Simulation summary

ruthenium metal [P6_3/mmc, #194], Cr_Ru at the (0001) I1 stacking fault by RPBE on r2SCAN geometries (remark: not checked against measurements; this method finds another magnetic state) => segregation energy at the site closest to the fault plane (negative = bound) 0.054 eV
carborundum [P6_3mc, #186], Bi_Si at a triple Shockley stacking fault (3SSF) of type (5,3) on (0001), 4H polytype, Zhdanov symbol read towards the Si-terminated face, charge state q = +1 by HSE06 on r2SCAN geometries (VASP) (remark: not checked against measurements; uncertain by about 0.01 eV from the potential step across the fault) => segregation energy (on the site nearest the fault plane, negative if bound, from the bulk's hexagonal site, from the side of the polar fault on which the guest's energy is lower) 0.204 eV, segregation energy (on the lowest site near the fault, negative if bound, from the bulk's hexagonal site, from the side of the polar fault on which the guest's energy is lower) 0.127 eV